Q: What does r2SCAN meta-GGA give for PdPtP in Pnma?
A: The field gradient Vzz (P) is -3.21 ×10²¹ V/m² and the field gradient's asymmetry (P) is 0.21.

Task: estimate the r2SCAN meta-GGA result for Y2Nb4Zn3C3 in C2/c.
Answer: electrons per atom (filled shells, Y 4d) 2.2, band centre from the Fermi level (filled shells, Y 4d) -2.46 eV, electrons per atom (filled shells, Nb 4d) 4.2, band centre from the Fermi level (filled shells, Nb 4d) -2.75 eV, electrons per atom (filled shells, Zn 3d) 9.9 and band centre from the Fermi level (filled shells, Zn 3d) -7.04 eV

Q: What does r2SCAN+rVV10 shifted to the HSE06 gap give for Rb2H2Te in C2/c?
A: The refractive index at 589 nm (at 32° from c) is 1.95, the refractive index at 589 nm (along b) is 1.99 and the refractive index at 589 nm (at 53° from a) is 1.99.

Task: estimate the r2SCAN+rVV10 result for KTl3Br4 in Cmmm.
Answer: electron mass (along c) 0.29 m_e, electron mass (along a) 0.29 m_e and electron mass (along b) 0.82 m_e

Q: What does r2SCAN meta-GGA give for ZrTiCoPd in P4mm?
A: The energy of formation is -0.46 eV per atom.

Q: What does r2SCAN meta-GGA give for Ca4PdAu in C2/c?
A: The unscreened plasma energy of free electrons is 3.00 eV, the least unscreened plasma energy over polarisations is 2.57 eV, the lowest plasmon is 10.15 eV, the plasmonic quality −ε1/ε2 at 633 nm is 1.2, the sunlight absorbed by an opaque piece is 33 % and the daylight through a 10 nm film is 51 %.

Q: What does r2SCAN meta-GGA give for La3YGe2 in Immm?
A: The energy of formation is -0.72 eV per atom.

Task: estimate the r2SCAN meta-GGA result for ZrNbMn in I4mm.
Answer: mean Bader basin volume (Zr) 17.6 Å³, mean Bader basin volume (Nb) 20.4 Å³ and mean Bader basin volume (Mn) 17.7 Å³